Calculated properties

beta-Ga2O3 [C2/m], Hf on Ga's site next to interstitial O, charge -1, on the Ga site with 6 O at 1.94 to 2.07 Å; r²SCAN (remark: such values missed their lab check); initial-state O 1s binding-energy shift from the perfect crystal (one atom 1.0 Å from the defect's centre): -2.14 eV; initial-state O 1s binding-energy shift from the perfect crystal (mean over 2 atoms 1.9 Å from the defect's centre): -1.12 eV; initial-state O 1s binding-energy shift from the perfect crystal (one atom 2.4 Å from the defect's centre): -0.21 eV; initial-state O 1s binding-energy shift from the perfect crystal (one atom 2.6 Å from the defect's centre): -0.21 eV; initial-state O 1s binding-energy shift from the perfect crystal (one atom 2.8 Å from the defect's centre): -1.02 eV; initial-state O 1s binding-energy shift from the perfect crystal (one atom 3.1 Å from the defect's centre, the lower in value of 2 sorts there): -0.63 eV
monoclinic HfO2, complex formed by a titanium substitutional on hafnium and an interstitial fluorine atom, charge -1; r²SCAN (remark: such values missed their lab check); initial-state O 1s binding-energy shift from the perfect crystal (one atom 1.3 Å from the defect's centre): -0.27 eV; initial-state O 1s binding-energy shift from the perfect crystal (one atom 2.0 Å from the defect's centre): -0.13 eV; initial-state O 1s binding-energy shift from the perfect crystal (one atom 2.1 Å from the defect's centre): -0.47 eV; initial-state O 1s binding-energy shift from the perfect crystal (one atom 2.2 Å from the defect's centre): 0.13 eV; initial-state O 1s binding-energy shift from the perfect crystal (one atom 2.8 Å from the defect's centre): -0.32 eV; initial-state O 1s binding-energy shift from the perfect crystal (one atom 3.0 Å from the defect's centre): 0.15 eV
HfZrO4 [Pc, No. 7], complex formed by a fluorine substitutional on oxygen and a tantalum substitutional on hafnium, polar orthorhombic phase, Hf and Zr in alternate (001) planes, charge -2, on the O site with 2 Hf at 2.13 to 2.25 Å and 2 Zr at 2.13 to 2.26 Å; r²SCAN (remark: such values missed their lab check); initial-state O 1s binding-energy shift from the perfect crystal (one atom 3.2 Å from the defect's centre, the higher in value of 2 sorts there): -0.22 eV; initial-state O 1s binding-energy shift from the perfect crystal (one atom 3.3 Å from the defect's centre): -0.02 eV; initial-state O 1s binding-energy shift from the perfect crystal (one atom 3.5 Å from the defect's centre): -0.18 eV; initial-state O 1s binding-energy shift from the perfect crystal (one atom 3.7 Å from the defect's centre): -0.27 eV; initial-state O 1s binding-energy shift from the perfect crystal (one atom 4.0 Å from the defect's centre): 0.07 eV; initial-state O 1s binding-energy shift from the perfect crystal (one atom 4.4 Å from the defect's centre): -0.38 eV
m-ZrO2, complex formed by a chlorine substitutional on oxygen and a silicon substitutional on zirconium, charge +1, on the O site with 3 Zr at 2.05 to 2.16 Å; r²SCAN (remark: such values missed their lab check); initial-state O 1s binding-energy shift from the perfect crystal (one atom 3.3 Å from the defect's centre): 0.23 eV; initial-state O 1s binding-energy shift from the perfect crystal (one atom 3.6 Å from the defect's centre): 0.11 eV; initial-state O 1s binding-energy shift from the perfect crystal (one atom 3.9 Å from the defect's centre): 0.22 eV; initial-state O 1s binding-energy shift from the perfect crystal (one atom 4.0 Å from the defect's centre): 0.16 eV; initial-state O 1s binding-energy shift from the perfect crystal (one atom 4.2 Å from the defect's centre): 0.34 eV; initial-state O 1s binding-energy shift from the perfect crystal (one atom 5.1 Å from the defect's centre): 0.31 eV